Computed values

## La2YMg2 in Cmmm
r2SCAN results
colour CIELAB (L*): 84
colour CIELAB (a*): -1
colour CIELAB (b*): 2
colour CIELAB (C*): 2